Simulation summary

compound  space group  functional  remark  energy of formation [eV/atom]
Pb3Y2MoO9  #164  LDA  doubtful: it includes the strain energy of another functional's geometry  -2.5
CdCrSi4O10  #130  HSE06  -  -2.6
Cs3Hg3P2  R-3m  PBEsol  -  -0.1
GeCSn6  #35  HSE06  doubtful: it includes the strain energy of another functional's geometry  0.5
ordered Hg2SnS1.5Te1.5  #156  r²SCAN  -  -0.1
Mg4Ta4FeRu3Ni4  #215  r²SCAN  -  -0.2
PtLi8  #139  SOGGA11  -  -0.3
In2GaSb3  #15  BEEF-vdW  doubtful: it includes the strain energy of another functional's geometry  0.1